PtPd3Ba4Te4 [C2] | r2SCAN | bulk elastic modulus 58 GPa
NaLiHg2I6 [Cm] | PBEsol | mean electronic dielectric constant ε∞ 5.187 | long-wavelength index of refraction (isotropic average) 2.277
LaCsTe2 [R3m], uniaxial [11-20] strain of +1.2% | HSE06 | c 26.98 Å | ρ 4.970 g/cm³ | average nearest-neighbor distance ⟨dNN⟩ 3.397 Å | shortest bond length from Cs to its first coordination sphere 3.833 Å | maximum first-shell Cs–neighbour separation r_max 3.921 Å | average lateral strain -0.325 %
Al2Ru4TaTi [P4/mmm] | r2SCAN | mean atomic volume 14 A^3/atom
spinel CdIn2O4 [Fd-3m], +1% biaxial strain in the (110) plane | PBEsol+D3(BJ) | computed minimum vertical band gap 0.961 eV
AlGaS2Se [Cm], biaxially strained by +1% in the (100) plane, cell otherwise fixed | r2SCAN+D3(BJ)-ATM | mean electronic dielectric constant ε∞ 5.219 | long-wavelength index of refraction (isotropic average) 2.285
GeSb2Se4 [R-3m], -0.75% uniaxial strain along [0001] | rVV10 | mean atomic volume 27 A^3/atom
AgZn2AlS3O [Cm] | r2SCAN | enthalpy of formation -1.1 eV/atom
GaHf2N [R3m], P = 5 GPa | PBEsol | basal-plane ρλ 13.68 10⁻¹⁶ Ω m² | c-axis resistivity scaling figure of merit (ρ0λ) 22.21 10⁻¹⁶ Ω m²
Al4In2AsP3Sb2 [C2] | PBEsol (remark: without LO-TO splitting) | ω_max(Γ) 390 cm⁻¹
BiFr4AsSb4 [Fmm2] | r2SCAN+SOC | computed minimum vertical band gap 0.511 eV
In2CdAg3Pd3Pt3 [Cmm2] | HSEsol | N(E) within ~0.4 eV of EF 0.219 states/eV per atom